DFT results

formula	symmetry	functional	Eg^dir (evGW₀) [eV]
GeF2 (germanium difluoride)	P212121, no. 19	evGW0 from r2SCAN	7.51